Simulation summary

| Formula | Symmetry | Theory | Field gradient Vzz (Sr) [×10²¹ V/m²] | Field gradient's asymmetry (Sr) | Quadrupole coupling size (Sr) [MHz] | Highest NQR line (Sr) [MHz] | Field gradient Vzz (Si) [×10²¹ V/m²] | Field gradient's asymmetry (Si) |
|---|---|---|---|---|---|---|---|---|
| Sr2Pd5Si4 | Cmce, orthorhombic | r2SCAN | 5.96 | 0.86 | 44.0 | 6.87 | 3.32 | 0.40 |